Hf<sub>2</sub>SeS (#164); SOGGA; density of states within about 0.4 eV of the Fermi energy 0.347 states/eV per atom
In<sub>8</sub>CuAuNi<sub>2</sub> (#89); HSEsol; density of states within about 0.4 eV of the Fermi energy 0.348 states/eV per atom
Ni<sub>3</sub>CoMo<sub>4</sub>Si<sub>4</sub> (#6); mBEEF; density of states within about 0.4 eV of the Fermi energy 0.721 states/eV per atom
HfRhPb (Pnma), on the lattice of HfRhGe; r2SCAN+rVV10; density of states within about 0.4 eV of the Fermi energy 0.434 states/eV per atom
Ta<sub>4</sub>Zr<sub>2</sub>TiHfGe<sub>4</sub> (#99), -1% uniaxial strain parallel to [100]; r2SCAN; density of states within about 0.4 eV of the Fermi energy 0.486 states/eV per atom; strain energy E<sub>s</sub> 0.346 meV atom⁻¹; σ<sub>uniaxial</sub> (tensile > 0) -0.691 GPa
OsP6O12 (R-3); r2SCAN+D3(BJ); density of states within about 0.4 eV of the Fermi energy 0.263 states/eV per atom; spin polarisation near the Fermi level 51.46 %; maximum local spin moment 2.068 μB
In<sub>3</sub>Cu<sub>12</sub>Fe (#123); HSE06; density of states within about 0.4 eV of the Fermi energy 0.262 states/eV per atom; spin polarisation near the Fermi level -16.08 %; maximum local spin moment 3.097 μB
V<sub>2</sub>SSe<sub>3</sub> (#31); rev-vdW-DF2; density of states within about 0.4 eV of the Fermi energy 0.623 states/eV per atom; spin polarisation near the Fermi level 3.74 %; maximum local spin moment 0.601 μB
V2Pd (Fmmm); PBEsol; density of states within about 0.4 eV of the Fermi energy 1.029 states/eV per atom
TiHf<sub>3</sub>Se<sub>5</sub>Te<sub>3</sub> (#156), +2.4% strain along [1-100], no Poisson relaxation; rev-vdW-DF2; density of states within about 0.4 eV of the Fermi energy 0.320 states/eV per atom; strain energy E<sub>s</sub> 4.531 meV atom⁻¹; σ<sub>uniaxial</sub> (tensile > 0) 2.366 GPa
VZr<sub>4</sub>Ge<sub>3</sub> (#140); HSE06; density of states within about 0.4 eV of the Fermi energy 0.485 states/eV per atom
ZnAu<sub>2</sub>MgBa (#22), atomic ordering with F222 symmetry; BEEF-vdW; density of states within about 0.4 eV of the Fermi energy 0.463 states/eV per atom
Si<sub>8</sub>Ge<sub>3</sub>C<sub>3</sub>Sn<sub>2</sub> (#6), external pressure of 3 GPa; SCAN+rVV10; density of states within about 0.4 eV of the Fermi energy 0.103 states/eV per atom
Mo2Fe3Co (P63/mmc); N12; density of states within about 0.4 eV of the Fermi energy 1.346 states/eV per atom; spin polarisation near the Fermi level 11.60 %; maximum local spin moment 1.107 μB
Pt9LiAg2 (P-3m1); PBEsol; density of states within about 0.4 eV of the Fermi energy 0.784 states/eV per atom
NiVSc<sub>2</sub>O<sub>6</sub> (#14); N12; density of states within about 0.4 eV of the Fermi energy 0.454 states/eV per atom; spin polarisation near the Fermi level 8.23 %; maximum local spin moment 1.247 μB